Simulation summary

At the OFR2 level, Mg4Cu (I4/m) shows a volume of 19.0 Å³/atom.
According to r²SCAN+rVV10, Pd(NO3)2 (P21/c) has an exfoliation energy of 21.4 meV/Å² and an exfoliation energy without the dispersion term of 8.12 meV/Å².
At the r²SCAN, for its lowest face level, Zr2Fe3Al (P63/mmc) shows a surface energy of 2.24 J/m² and a work function of 4.22 eV.
According to DFT-PBEsol, the (10-11) PdAg6 surface (R-3m) has a work function of 4.38 eV.